Q: What does transition-state theory on r²SCAN+rVV10 give for the reaction Si-O + H2O → Si-OH + H-O of one molecule with one Si-O bond in borosilicate glass with an atomic ratio B:Si = 4:15 (modeled as Si30B8O72) (single reaction site picked for a low TS: breaking bond 1.62 Å, first shell of attacked Si 4 O, first shell of leaving O 2 Si, angle at leaving atom 149°) (remark: not checked against measurements; the glass is a bond-switching model; no tunnelling or back reaction)?
A: The log10 of the prefactor in s⁻¹ (including the zero-point term, 900 °C) is 12.4.

Q: What does r2SCAN give for a Ga atom (bonded to 4 O at 1.81 to 1.86 Å) (the higher in coupling of 2 such) in Ga2O3 (amorphous) (defect-free, melt-quenched sample 4) (remark: such values missed their lab check; a learned potential made the glass)?
A: The quadrupole coupling C_Q of ⁷¹Ga is 9.7 MHz and the field-gradient asymmetry η is 0.70.

Q: What does B2GP-PLYP-D3(BJ)//ωB97X-D3(BJ) give for dissociative ionization of gaseous B(AsH3) to B + AsH3⁺ + 2 e⁻ by electron impact (remark: not checked against measurements)?
A: The thermochemical threshold energy at 0 K is 9.86 eV.

Q: What does r²SCAN+rVV10 give for polar orthorhombic HfO2 (space group Pca2_1) with 3.12% of the cations replaced by Ta and 1.56% of the anions replaced by N (mechanically free, single Hf31TaO63N SQS, monodomain, long axis as 1, polarization as 3, sign of P taken from the fluorite reference)?
A: The clamped-ion piezoelectric constant e33 is 0.62 C/m², the internal-strain part of the piezoelectric constant e33 is -1.98 C/m² and the clamped-ion elastic constant C33 is 458 GPa.

Q: What does HSE06//r²SCAN+rVV10 give for the α-quartz SiO2(0001) surface bearing 9.7 geminal silanols per nm², with 0.7 OH per nm² then replaced by F (1.44 nm² slab cell)?
A: The highest occupied level of the slab's upper half (relative to vacuum) is -9.12 eV and the lowest unoccupied level of the slab's upper half (relative to vacuum) is -1.65 eV.

Q: What does PBE0-D3(BJ) on r²SCAN+rVV10 geometries give for one H2 molecule in hydrogenated amorphous silicon carbonitride (a-SiCN:H, 21 at.% H, Si46N32C26H28 cell) (lowest-energy site in one cell, centered 2.16 Å from the nearest atom of the pristine glass, shortest H–H contact 2.15 Å) (remark: not checked against measurements; the glass is a bond-switching model; for the intact gas, which may also react with the glass)?
A: The solution energy (from the free gas, negative if bound) is -0.20 eV.

Task: estimate the ωB97X-D3(BJ) result for the product complex for Al(CH3)3 + Si(OCH3)(OSiH3)3 → Al(CH3O)(CH3)2 + Si(CH3)(OSiH3)3 in the gas phase (singlet; second reactant: a molecular model of a methoxy group; surface modeled: silica).
Answer: Si-C distance (bond that the reaction forms) 1.84 Å and Si-C Mayer bond order (bond that the reaction forms) 1.22

Q: What does TASK on r²SCAN geometries give for β-Ga2O3 (space group C2/m) doped with 1.6×10²¹ cm⁻³ Ta (4.17% substitution on the Ga sublattice) (neutral dopants periodically arranged on sites with 6-fold oxygen coordination, undoped lattice constants from r2SCAN, SOC omitted) (remark: not checked against measurements; the band is ill-defined, so it's taken as rigid; dopant states pin the Fermi level, so the carrier count is an estimate)?
A: The Fermi level above the conduction band edge is 1.088 eV.

Q: What does PBE0-D3(BJ)//ωB97X-D3(BJ) give for gaseous Mo(CO)(PF3)⁺ (sextet, cation of: carbonyl(trifluorophosphine)molybdenum) (remark: the doublet is spin-contaminated, so the true gap may differ much; a ground state's spin is unsure)?
A: The electronic energy of the doublet relative to the sextet is 0.58 eV.

Task: estimate the rev-vdW-DF2 result for the reaction SiH3SiHSiH3* → SiH3SiH* + SiH3* on Si-terminated tetragonal MoSi2(112) (remark: not checked against measurements).
Answer: reaction energy (each species adsorbed separately) -0.49 eV

Q: What does ωB97X-D3(BJ) give for the transition state of the gas-phase reaction HfCpCl3 + cyclo[NHSiH2NHSiH2] → Hf(cyclo[NSiH2NHSiH2])Cl3 + CpH (singlet path; second reactant: a molecular model of a silazane ring of two Si; surface modeled: silicon nitride)?
A: The magnitude of the imaginary frequency is 1254 cm-1 and the total Hirshfeld charge on the first reactant's atoms is -0.02 e.

Q: What does r2SCAN give for a-In-Ga-Zn-O with an In:Ga:Zn atomic ratio of 3:1:1 (remark: a learned potential made the glass; this method's gaps are too narrow, to judge by measurements; larger cells give narrower gaps)?
A: The theoretical gap with tail states is 1.16 eV.

Task: estimate the rev-vdW-DF2 result for MoCl5 adsorbed on bare Co(0001) (coverage 1.19 per nm², intact) (remark: the same calculation in r2SCAN+rVV10 missed its lab check; at best metastable, as a reacted form is lower in r2SCAN+rVV10).
Answer: adsorption energy (negative if bound) -4.36 eV

Q: What does r²SCAN+rVV10 give for wurtzite GaN:Be (6.25% of cation sites) with compensating N vacancies (2.08% of N sites) (fully relaxed, single Ga45Be3N47 SQS)?
A: The density is 5.918 g/cm³, the effective polar phonon frequency (perpendicular to c) is 558 cm-1 and the effective polar phonon frequency (along c) is 539 cm-1.

Task: estimate the ωB97M-V/C-PCM//B3LYP-D4 with no outer waters and a literature proton hydration energy result for the aqueous-phase deprotonation reaction [Zn(NH2OH)(H2O)5]²⁺ → [Zn(NH2OH)(OH)(H2O)4]⁺ + H⁺ (ligand, in any protonation state: hydroxylamine) (remark: the same calculation in ωB97M-V/SMD missed its lab check; a structure keeps a stray imaginary mode).
Answer: pKa at 25 °C 3.8

Q: What does ωB97M-V with measured sublimation enthalpies and rev-vdW-DF2's formation energy of the solid give for the reaction Ti(CH3)2Cp2(g) + 2/3 Si3H8(g) → TiSi2(s) + 12/5 CpH(g) + 52/15 H2(g) (remark: this method missed its lab check)?
A: The reaction enthalpy at 298 K is 0.13 eV.